- Pb3Sn2HgTe6 (space group C2/m, monoclinic): PBEsol bulk modulus 46 GPa
- NbCo3Al2 (space group P4/mmm, tetragonal): HSE06 bulk modulus 214 GPa
- Ag2GaAlO4 (space group Pnnm, orthorhombic): PET-OMAD-S (machine-learned potential) bulk modulus 155 GPa
- In2GaAlSbP3 (space group Pm, monoclinic): PBEsol bulk modulus 67 GPa
- BaInN (space group P4/nmm, tetragonal): HSE06 bulk modulus 51 GPa
- Y2SbO2 (space group I4/mmm, tetragonal): MACE-MPA-0 (machine-learned potential) bulk modulus 89 GPa
- Ti4CN3 (space group P2/m, monoclinic): MACE-MPA-0 (machine-learned potential) bulk modulus 271 GPa
- BaAlAu2Zn (space group I-4m2, tetragonal): PBEsol bulk modulus 69 GPa
- Ga5PAs4 (space group I-4, tetragonal): HISS bulk modulus 83 GPa
- LiCa2AgBr6 (space group R3): PET-MAD-S 1.6 (machine-learned potential) bulk modulus 27 GPa
- BaSrCu4 (space group P6/mmm, hexagonal): PBEsol bulk modulus 49 GPa
- YLu5Al2O2 (space group I4/mmm): MACE-MPA-0 (machine-learned potential) bulk modulus 82 GPa